First-principles data

rev-vdW-DF2//r²SCAN+rVV10 predicts that the etch step Br2(g) → Br (on 1 O) + Br (on 2 Zr), with the surface's O-Zr and Zr-O formed, and O-Zr and Zr-O parted (Br2 breaking its Br-Br bond) on uncovered monoclinic ZrO2 (001) (1.07 nm² slab cell) (remark: not checked against measurements; the surface is metastable, as it has a lower form) has an E(product) − E(separated reactants) of -1.26 eV.